First-principles data

formula, symmetry, system, theory, remark, result
HfNbTi₂C₄(010) surface, Cm, 7.8 Å thick layer, GAM, doubtful: it includes the strain energy of another functional's geometry, surface energy per unit area 3.1 J/m^2
Zn5SeTe4, I-4m2, "(100) surface, 8.5 Å film", HSE, -, electron affinity 3.3 eV
RbMgBi, P4/nmm, "substitutional tellurium on the bismuth site (Te_Bi), on 1 of 8 sublattice sites", r²SCAN, -, substitution energy -0.2 eV
LaY3HfZr3O14, R-3m, -, LAK, doubtful: it includes the strain energy of another functional's geometry, formation energy from the elements -3.9 eV atom⁻¹
KTlPb₂Br₆, R3, "substitutional chlorine on the bromine site (Cl_Br) (site 1 of 2), on 1 of 18 sublattice sites", r²SCAN+rVV10, -, computed widest gap in the density of states around EF 2.863 eV; computed ε(lowest unoccupied) − ε(highest occupied) 2.863 eV
Pt₂Ni₂GeTi, P4mm, -, HSE, -, computed band gap 0.0 eV
Sc₂Pt₄Zn₃, C2/m, -, r²SCAN, -, formation energy from the elements -0.9 eV atom⁻¹
MgYZn, P6̄2m, -, HSE, -, computed band gap 0.0 eV